Computed values

r2SCAN+rVV10 with HSE06 band edges predicts that the anti-ThCr2Si2-type Gd2BiO2(001)/ε-GaSe(0001) interface (remark: this method failed a lab check: a barrier's change between two metals on one substrate; 4f levels left out) has a barrier height Φ_Bn of 0.78 eV and a barrier height Φ_Bp of 1.00 eV. r2SCAN with HSE06 band edges predicts that IrO2 on InP(110) (remark: this method failed a lab check: a barrier's change between two contacts on one III–V crystal; this method failed a lab check: a barrier's change between two nitrides or other such compounds on Si or Ge) has a barrier height Φ_Bn of -0.32 eV and a barrier height Φ_Bp of 1.66 eV. r2SCAN with HSE06 band edges gives the NbZn3/ZnO(10-10) interface (remark: this method failed its lab check) a barrier height Φ_Bn of -0.03 eV and a barrier height Φ_Bp of 2.53 eV. r2SCAN with hybrid band edges predicts that the a-Al0.6Er0.4O1.5/GaN insulator-semiconductor interface (remark: a learned potential made the glass; this method failed a lab check: barrier for electrons; 4f levels left out) has a conduction-band offset ΔE_c (Al0.6Er0.4O1.5 relative to GaN) of 1.861 eV. r2SCAN with HSE06 band edges predicts that ErSb on GaN(0001) (remark: this method failed its lab check; 4f levels left out) has a barrier height Φ_Bn of 0.61 eV and a barrier height Φ_Bp of 2.54 eV. r2SCAN with HSE06 band edges predicts that Pt on diamond(111) (remark: this method failed its lab check) has a barrier height Φ_Bn of 4.37 eV and a barrier height Φ_Bp of 0.93 eV. As measured, Pt on C (diamond) has a Schottky barrier for holes of 2 eV (film, oxidised surface, boron-doped CVD layer). r2SCAN+rVV10 with HSE06 band edges predicts that the bcc Li(110)/monoclinic In6S7(001) interface (remark: this method failed a lab check: a barrier's change between two metals on one substrate) has a barrier height Φ_Bn of -0.03 eV and a barrier height Φ_Bp of 0.74 eV. r2SCAN+rVV10 with HSE06 band edges gives the hexagonal WC(10-10)/orthorhombic Sb2Se3(100) interface (remark: this method failed a lab check: a barrier's change between two metals on one substrate) a barrier height Φ_Bn of 1.04 eV and a barrier height Φ_Bp of 0.30 eV. r2SCAN+rVV10 with HSE06 band edges predicts that Fm-3m ZrN(100) on F-43m TmNiSb(100) (remark: this method failed a lab check: a barrier's change between two metals on one substrate; 4f levels left out) has a barrier height Φ_Bn of 0.00 eV and a barrier height Φ_Bp of 0.39 eV. r2SCAN with HSE06 band edges gives the RhGa/H-terminated diamond(001) interface (remark: this method failed its lab check) a barrier height Φ_Bn of 4.91 eV and a barrier height Φ_Bp of 0.38 eV. r2SCAN with HSE06 band edges predicts that Mo5Si3 on Si(111), with segregated Sr (remark: this method failed its lab check) has a barrier height Φ_Bn of 0.32 eV and a barrier height Φ_Bp of 0.80 eV. r2SCAN+rVV10 with HSE06 band edges predicts that the tetragonal HfSiS(001)/rosiaite-type PbSb2O6(10-12) interface (remark: this method failed a lab check: a barrier's change between two metals on one substrate) has a barrier height Φ_Bn of 0.52 eV and a barrier height Φ_Bp of 2.69 eV.